Simulation summary

Within r2SCAN ΔSCF on r2SCAN+rVV10 geometries, a C atom (bonded to 3 H and C; one of 3 alike) of intact adsorbed tBuOH on a-HfO₂ (6.7 OH/nm²) (adsorbate coverage of 0.84 per nm²) (remark: not checked against measurements; one small patch, and a learned potential made the glass) is found to have a core-level C 1s binding-energy shift (relative to C bonded to 3 H and C in gaseous tBuOH) of -0.72 eV, an initial-state part of the C 1s shift (relative to C bonded to 3 H and C in gaseous tBuOH) of 0.53 eV and a final-state (screening) part of the C 1s shift (relative to C bonded to 3 H and C in gaseous tBuOH) of -1.25 eV.
a shorted capacitor of polar (Pca21) HfO2 (111) between Ru(0001) electrodes (6 cation planes thick, hcp Ru strained to fit the film, abrupt single-domain model, polarization counted from cubic fluorite, with 1/2 H added for each outermost cation at its top interface, polarized away from the top interface, planes counted from the interface that the polarization points away from) was studied in r2SCAN+rVV10 (remark: not checked against measurements), where its polar cation–anion off-centring along the film normal in cation layer 1 equals 0.17 Å, its polar cation–anion off-centring along the film normal in cation layer 2 equals 0.18 Å, its polar cation–anion off-centring along the film normal in cation layer 3 equals 0.17 Å, its polar cation–anion off-centring along the film normal in cation layer 4 equals 0.17 Å, its polar cation–anion off-centring along the film normal in cation layer 5 equals 0.17 Å and its polar cation–anion off-centring along the film normal in cation layer 6 equals 0.22 Å.
Within DFT (r2SCAN), interstitial oxygen near the interface between amorphous ZrO₂ and the underlying amorphous Al₂O₃ (a-Al₂O₃ side, 0.9 Å from interface 1, nearest neighbors 2 Al and 1 Zr (q = +2), 3 Al (q = -2)) (remark: one site in one model; a metastable level in HSE06; not converged with the cell's size; its depth differs with its charge; the same calculation in HSE06 missed its lab check) is found to have a (-1/-2) charge transition level above the a-ZrO₂ VBM of 0.87 eV.
water attack facilitated by H₃PO₄(aq) on the SiN_x model cluster Si(OH)₃-NHSiF₃ with rupture of the Si–N bond (associative attack at 1 molar etchant, with 3 more water molecules included explicitly) was studied in B3LYP-D4/C-PCM (remark: this method missed its lab check; ωB97M-V's Si-N barriers are far below those from measured etch rates), where its free-energy increase ΔG at 25 °C between the two states identified by ωB97M-V as setting the barrier equals 71.5 kJ mol⁻¹.
Within hybrid DFT (HSE06), Au on Y's site in rhombohedral YOF [R-3m] (remark: a charge may not be stable) is found to have an emission linewidth at 300 K for electron capture by the -1 charge state of 0.83 eV.
Within HSE06 on r2SCAN geometries, an O atom (bonded to 2 In and 2 Ga at 1.86 to 2.35 Å) in amorphous In-Ga-Zn oxide (In:Ga:Zn = 1:3:2) (defect-free, quenched sample 6) (remark: such values missed their lab check; a learned potential made the glass) is found to have a ¹⁷O NMR quadrupolar coupling parameter C_Q of -3.47 MHz.
Within rev-vdW-DF2, the band of the Si-O stretch of O bonded to Ru and Si (one mode per cell) at the reacting site after the step O-Ru(C5H5)* + H2O + H2O → O-Ru(OH)* + CpH + H2O (earlier: RuCp2 binds at O-H and loses Cp as CpH) on (101)-oriented alpha-cristobalite SiO₂ with 4.9 Q3 Si-OH surface sites per nm² (simulation cell of 1.6 nm²) (remark: such values missed their lab check in r2SCAN+rVV10; the product may have lower forms) is found to have a harmonic wavenumber of 1000 cm-1.
Within RPBE//rev-vdW-DF2, the splitting of SiH₂CH₃* into CH₃* and SiH₂* on the silicon-terminated (021) face of ZrSi₂ (c the shortest axis, b the longest) (remark: the barrier may be too low, as DFT didn't follow the whole path; a much lower path may exist) is found to have an activation energy from the adsorbed reactant of 1.88 eV.
Within r2SCAN+rVV10, the reaction Hf(acnac)3* + F* → Hf vacancy + HfF(acnac)3(g) (acnac = 4-iminopent-2-en-2-olate) at a top Hf atom (originally bonded to 6 F; already out on the surface, 6.3 Å from its lattice site) on fluorinated monoclinic HfO2(-111), with 18.3 F per nm² (in a rebuilt form of the surface, 1.31 nm² cell) (remark: not checked against measurements; crowded by its periodic images; includes a rearrangement of the surface; the surface has many rebuilt forms, and lower ones may exist; the surface is metastable, as it has a lower form) is found to have a desorption energy of the volatile etch product of 3.98 eV.
The reaction B-O + H2S → B-SH + H-O of one molecule with one B-O bond in B/P co-doped amorphous silica (3 B and 2 P per 14 Si, Si₂₈B₆P₄O₇₅ supercell) (at one 1.37 Å bond between the attacked B (bonded to 3 O) and the leaving O (bonded to 1 B and 1 Si, bond angle 118°), selected for its low transition state) was studied in r2SCAN+rVV10 (remark: this method missed its lab check on reaction energies; the glass is a bond-switching model; the attacked bond doesn't fully break), where its ΔGr (T = 25 °C, pi = 1 bar for every gas) equals 1.34 eV, its ΔGr (T = 400 °C, pi = 1 bar for every gas) equals 1.96 eV and its ΔGr (T = 900 °C, pi = 1 bar for every gas) equals 2.73 eV.
the reaction Rh(acac)(CO)2* → Rh(CH3C(O)CHC(CH2)O)(CO)2* + H* on Rh(211) precovered with 1.7 acac per nm² (1.78 nm² cell, acac: acetylacetonate) was studied in harmonic transition-state theory on r2SCAN+rVV10//rev-vdW-DF2 (remark: the same calculation in rev-vdW-DF2 missed its lab check on clean surfaces' barriers; any barrier to entering the layer is left out; the slab's lower magnetic state isn't used; may be too fast, as any rise to the separated fragments isn't counted), where its common logarithm of the reaction probability per surface collision from the gas phase at 300 °C, layer blocking not included equals 0.0.
Within scalar-relativistic LDA, a free pair of neutral hafnium and thallium atoms (lowest-lying state found, measured from the free-atom dissociation limit) (remark: not checked against measurements; lacks spin-orbit coupling, which matters here) is found to have an interaction potential at an internuclear distance of 1.2 Å of 131.9 eV, an interaction potential at an internuclear distance of 1.3 Å of 86.52 eV, an interaction potential at an internuclear distance of 1.4 Å of 57.30 eV, an interaction potential at an internuclear distance of 1.5 Å of 38.20 eV, an interaction potential at an internuclear distance of 1.6 Å of 25.04 eV and an interaction potential at an internuclear distance of 1.8 Å of 10.06 eV.
Within rev-vdW-DF2, Ni(dmap)2 adsorbed on Al/Ni-terminated NiAl(110) precovered with 4.9 C2H5 per nm² (1.64 nm² cell, dmap: 1-dimethylamino-2-propoxide) (remark: this method missed its lab check on clean surfaces) is found to have an adsorption energy ΔE_ads (exothermic negative) of -0.79 eV.
An O atom (bonded to 2 In and 1 Zn; to 2 In and 2 Zn without the defect; 2.31 Å from the defect) at an O vacancy (charge 0; the missing O was bonded to 2 In and 2 Zn; nearest metals In at 1.2 Å, Zn at 2.0 Å, In at 2.5 Å, Zn at 2.7 Å and Zn at 3.6 Å) in amorphous indium-zinc oxide (1:5 In:Zn) was studied in DFT (r2SCAN) (remark: not checked against measurements; a learned potential made the glass; with the core hole its sign may differ), where its O 1s BE shift (initial state only) vs. mean O BE of the defect-free film equals 0.15 eV and its initial-state oxygen 1s core-electron binding energy minus that of the same atom without the defect equals 0.07 eV.
gaseous PtO2 (name: platinum dioxide) was studied in binary-encounter-Bethe (BEB) theory on G0W0 levels//ωB97X-D3(BJ) (remark: not checked against measurements), where its total ionization cross section at an incident electron energy of 100 eV equals 8.05 Å², its total ionization cross section at an incident electron energy of 200 eV equals 6.91 Å², its total ionization cross section at an incident electron energy of 500 eV equals 4.34 Å² and its total ionization cross section at an incident electron energy of 1000 eV equals 2.71 Å².
An O atom (bonded to 4 In at 2.18 to 2.20 Å) in amorphous In2O3 (defect-free, quenched sample 6) was studied in HSE06 on r2SCAN geometries (remark: such values missed their lab check; a learned potential made the glass), where its ¹⁷O NMR quadrupolar coupling parameter C_Q equals 3.71 MHz.